{"formula": "Sc2Ta4Zn3C3", "sg": "#15", "xc": "r2SCAN meta-GGA", "field gradient Vzz (Sc) [×10²¹ V/m²]": 3.85, "field gradient's asymmetry (Sc)": 0.22, "quadrupole coupling size (Sc) [MHz]": 20.5, "highest NQR line (Sc) [MHz]": 4.37}
{"formula": "TlMnScF6", "sg": "P312", "xc": "r2SCAN+U", "effective density of valence states at 300 K [per cm³]": 3.1e+20, "distance to the next valence band of its spin [eV]": 0.00, "distance to the valence top of the other spin [eV]": 1.27}
{"formula": "BaSb2S4", "sg": "#63", "xc": "r2SCAN+rVV10", "distance to the next valence band [eV]": 0.29}
{"formula": "Ge(SeO3)2", "sg": "#205", "xc": "r2SCAN meta-GGA", "bulk modulus [GPa]": 63}
{"formula": "RhPtAu2", "sg": "#99", "xc": "r2SCAN meta-GGA", "states at Fermi level with spin-orbit coupling [per eV per atom]": 0.65}
{"formula": "Ta3V3Ir2", "sg": "#25", "case": "Ir-193 Mossbauer data", "xc": "r2SCAN meta-GGA", "mean isomer shift against Ir metal [mm/s]": 1.84}
{"formula": "TlYBeF6", "sg": "#11", "xc": "r2SCAN shifted to the HSE06 gap", "refractive index at long wavelengths": 1.62, "electronic permittivity": 2.63, "refractive index at 589 nm": 1.64, "birefringence at long wavelengths": 0.016, "birefringence at 589 nm": 0.017, "Abbe number": 50}
{"formula": "NiPd3Sb12", "sg": "R-3", "xc": "r2SCAN+rVV10", "volume [Å³/atom]": 25.8}
{"formula": "Am2PoO2", "sg": "I4/mmm", "xc": "r2SCAN meta-GGA", "nearest neighbours (Am–O) [Å]": 2.32, "nearest neighbours (Am–Po) [Å]": 3.56}
{"formula": "Tl2AgFeF6", "sg": "#148", "xc": "HSE06 hybrid DFT", "sizes of the largest moments within atomic spheres (Fe) [μB]": 4.11}
{"formula": "Mn2SnS4", "sg": "#65", "xc": "r2SCAN meta-GGA", "elastic constant (C44) [GPa]": 42.4, "elastic constant (C55) [GPa]": 30.7, "elastic constant (C66) [GPa]": 39.0}
{"formula": "Ba6Sr2Pd", "sg": "Fm-3m", "xc": "r2SCAN meta-GGA", "formation energy [eV/atom]": -0.16}
{"formula": "CaAu2Zn3", "sg": "#12", "xc": "r2SCAN meta-GGA", "width of hyperbolic range [eV]": 0.00, "mean interband ε2 from 800 to 2500 nm": 60}
{"formula": "Bi2AuO5", "sg": "#130", "xc": "r2SCAN meta-GGA", "permittivity at 633 nm (ε1)": 5.8, "permittivity at 633 nm (ε2)": 2.7}
{"formula": "MnNbO4", "sg": "#12", "xc": "HSE06 hybrid DFT", "calculated band gap [eV]": 2.10}
{"formula": "CsTl2SbCl6", "sg": "#146", "xc": "r2SCAN+rVV10", "electron effective mass [m_e]": 1.70}
{"formula": "NaCuCdF6", "sg": "#163", "xc": "r2SCAN shifted to the HSE06 gap", "onset of direct absorption at 1 per μm [eV]": 4.09, "calculated onset above band gap [eV]": 0.09, "onset of direct absorption at 10 per μm [eV]": 4.18, "direct absorption at 589 nm [per μm]": 0.00, "efficiency of an ideal solar cell 0.5 μm thick by direct absorption [%]": 0.0}
{"formula": "Rh2IrGa3", "sg": "P4/mmm", "xc": "r2SCAN meta-GGA", "permittivity at 633 nm (ε1)": 4.7, "permittivity at 633 nm (ε2)": 16}
{"formula": "Ba2CeMnS5", "sg": "Cmc21", "xc": "r2SCAN+rVV10", "electron density of states mass [m_e]": 27, "effective density of conduction states at 300 K [per cm³]": 3.5e+21, "distance to the next conduction band of its spin [eV]": 0.00, "hole mass [m_e]": 3.3, "hole density of states mass [m_e]": 5.1, "effective density of valence states at 300 K [per cm³]": 2.9e+20}
{"formula": "MgTiPt2", "sg": "#123", "xc": "r2SCAN meta-GGA", "bulk modulus [GPa]": 162}
{"formula": "Co3Al2Si", "sg": "P4/mmm", "xc": "r2SCAN meta-GGA", "field gradient Vzz (Al) [×10²¹ V/m²]": 0.35, "field gradient's asymmetry (Al)": 0.00, "quadrupole coupling size (Al) [MHz]": 1.22, "highest NQR line (Al) [MHz]": 0.367, "field gradient Vzz (Si) [×10²¹ V/m²]": -0.83, "field gradient's asymmetry (Si)": 0.00}
{"formula": "Sc4Ni2RhAu", "sg": "#166", "xc": "r2SCAN meta-GGA", "field gradient Vzz (Ni) [×10²¹ V/m²]": -0.30, "field gradient's asymmetry (Ni)": 0.00, "quadrupole coupling size (Ni) [MHz]": 1.16, "highest NQR line (Ni) [MHz]": 0.581, "field gradient Vzz (Rh) [×10²¹ V/m²]": 1.61, "field gradient's asymmetry (Rh)": 0.00}
{"formula": "CuOF2", "sg": "C2/m", "xc": "r2SCAN+rVV10", "formation energy [eV/atom]": -1.34}
{"formula": "InRuO4", "sg": "#13", "xc": "HSE06 hybrid DFT", "calculated least direct gap [eV]": 2.29}